compound, symmetry, case, functional, remark, result
Fe3Ge, Pm-3m, "Bi substituting for Fe, 16.7% Bi", MS-B86bl, -, electronic density of states near the Fermi level (within about 0.4 eV) 0.659 states/eV per atom; degree of spin polarisation around EF -37.84 %; M_tot per cell 12.52 μB; highest spin magnetic moment among all atomic sites 2.825 μB
Ti-Rh-Co compound TiRhCo4, "F-43m, cubic", "Vac_Rh[0], simulation box of 24 atoms", AM05, doubtful, electronic density of states near the Fermi level (within about 0.4 eV) 1.297 states/eV per atom; degree of spin polarisation around EF -52.36 %; M_tot per cell 23.11 μB; highest spin magnetic moment among all atomic sites 1.486 μB
Ba-Ca-Mg compound Ba3CaMg, "Cmcm, orthorhombic", -, DFT-HSE06, -, electronic density of states near the Fermi level (within about 0.4 eV) 1.168 states/eV per atom
Al2GaN2As, "P3m1, trigonal", "Zn_Al (site 3 of 4), 1 of 16 replaced", DFT-r2SCAN, -, electronic density of states near the Fermi level (within about 0.4 eV) 0.069 states/eV per atom
Ca4HfNb3N8, R-3m, "O substituting for N (next to 3 Ca and 3 Nb), 12.5% O", r2SCAN+SOC, -, electronic density of states near the Fermi level (within about 0.4 eV) 0.322 states/eV per atom
calcium lanthanum silver silicide (CaLaAg4Si4), "P4/mmm, tetragonal", -, r2SCAN+SOC, -, electronic density of states near the Fermi level (within about 0.4 eV) 0.265 states/eV per atom
barium platinum antimonide (BaPt2Sb2), "C2/m, monoclinic", "Vac_Sb[0] (4-fold site), simulation box of 40 atoms", DFT-HSE06, -, electronic density of states near the Fermi level (within about 0.4 eV) 0.388 states/eV per atom
LaGa2Al2, I4/mmm, "Lu substituting for La, 1 in 9", r2SCAN+SOC, -, electronic density of states near the Fermi level (within about 0.4 eV) 0.418 states/eV per atom
Hf-Zr-Sn compound HfZrSn, "P4/nmm, tetragonal", "Pb_Sn, 1 of 8 replaced", DFT-HSE06, -, electronic density of states near the Fermi level (within about 0.4 eV) 0.582 states/eV per atom
In2Zr8C3N3, "P-3m1, trigonal", -, MS-PBEl, -, electronic density of states near the Fermi level (within about 0.4 eV) 0.257 states/eV per atom
ordered Ge1.5Si3.5C, "P3m1, trigonal", -, r2SCAN+SOC, -, electronic density of states near the Fermi level (within about 0.4 eV) 0.079 states/eV per atom
NbTi4CN4, "R3m, rhombohedral", "Vac_N[0] (site 4 of 4), simulation box of 40 atoms", HISS, -, electronic density of states near the Fermi level (within about 0.4 eV) 0.305 states/eV per atom
La-Co-Zn compound La6CoZn2, "P-62m, hexagonal", "Vac_La[0] (14-fold site), simulation box of 27 atoms", BEEF-vdW, -, electronic density of states near the Fermi level (within about 0.4 eV) 1.279 states/eV per atom
MgTi4S8, R-3m, "N substituting for S (3-fold site), 1 in 32", GFN1-xTB (tight binding), -, electronic density of states near the Fermi level (within about 0.4 eV) 1.837 states/eV per atom
Mg-Zr compound Mg3Zr, "P6_3/mmc, hexagonal", "Vac_Mg[0], simulation box of 24 atoms", DFT (LDA), -, electronic density of states near the Fermi level (within about 0.4 eV) 0.771 states/eV per atom
tungsten vanadium sulfide (WVS4), "P-3m1, trigonal", -, r2SCAN+D3(BJ), -, electronic density of states near the Fermi level (within about 0.4 eV) 0.158 states/eV per atom; degree of spin polarisation around EF -53.03 %; highest spin magnetic moment among all atomic sites 0.951 μB